K4OBr2 (I4/mmm), (100) facet, 5.1 Å slab / HSEsol+SOC / VBM depth below vacuum: 3.5 eV
Cs2AgCl (Cmcm), (001) facet, 14.6 Å slab / r²SCAN / VBM depth below vacuum: 1.9 eV
GeAsSe, 2D form / DFT-LDA / VBM depth below vacuum: 4.8 eV
Sb6Se2Te7 (Cm), 2D form, 2 layers thick / DFT-LDA (remark: doubtful) / VBM depth below vacuum: 4.8 eV
HfTeSe4 (P2/m), 2D form, 1L / DFT-LDA / VBM depth below vacuum: 5.9 eV
SrHOCl (P6_3mc), (11-20) facet, 10.3 Å slab / GGA-PBEsol / VBM depth below vacuum: 5.9 eV
HfSn2S2Se4, neutral selenium vacancy defect (next to 2 Hf and 1 Sn) in a sheet, 27 atoms per supercell / r²SCAN / VBM depth below vacuum: 6.0 eV
ordered AlP0.4Sb0.6 (Imm2), (100) facet, 8.3 Å slab / vdW-DF3-opt2 / VBM depth below vacuum: 5.4 eV
Sc2InN3 (C2/c), (010) surface, 9.6 Å film / HISS / VBM depth below vacuum: 5.1 eV
Sn2HfF8, neutral fluorine vacancy defect (site 3 of 3) in a sheet, 33 atoms per supercell / vdW-DF-C09 (remark: doubtful) / VBM depth below vacuum: 4.1 eV
SrGaN (P4/nmm), (100) surface, 3.8 Å film / WC / VBM depth below vacuum: 2.5 eV
ZrSSe (P2/m), 2D form, 2 layers thick / HISS / VBM depth below vacuum: 6.8 eV